Calculated properties

r2SCAN+rVV10 run on a-SiO2 with a surface OH coverage of 4.1 per nm², reaction O-H* + MoCl5 → O-MoCl4* + HCl at a full inhibitor layer of (3-aminopropyl)triethoxysilane (bound by APTES + H* → SiC7H18NO2* + C2H6O; 1.4 per nm²), simulation cell cross-section 1.45 nm² (remark: not checked against measurements; one patch of a glass that a learned potential made; the separated products may be too high; the slab has a lower form) finished: reaction energy from the separated reactants to the separated products = 0.24 eV
HSE06 on r2SCAN geometries run on low-density amorphous InGaZnO4 (5.53 g/cm³), In atom (bonded to 5 O; 2.90 Å from the defect) at interstitial H (charge -1; as a hydroxyl; nearest metals Ga at 2.6 Å, Ga at 2.7 Å, Zn at 2.8 Å, In at 2.9 Å and In at 3.0 Å) (remark: such values missed their lab check, which had only other elements; a learned potential made the glass; metals trap two of the electrons, and in HSE06 such forms are almost never as stable as charge +1; includes a lasting rearrangement of the glass) finished: quadrupole coupling constant C_Q of ¹¹⁵In = 206 MHz
PBEsol ΔSCF on r2SCAN+rVV10 geometries run on hydroxylated monoclinic HfO2(-111), with 2.3 terminal OH and 2.3 bridging OH per nm², surface O atom (bonded to 3 Hf, and to Ta of the adsorbate; 1.0 Å below the adsorbate-free surface's top heavy atom) beside the adsorbed product of the step O-H* + TaCl5 → O-TaCl4* + HCl, coverage 0.76 per nm² (remark: its lab check passed, but had no case like this; the product may have lower forms) finished: O 1s binding energy (referenced to the vacuum level of the adsorbate-free surface, calibrated to one measured line) = 535.61 eV, O 1s binding energy shift relative to the substrate peak = 0.26 eV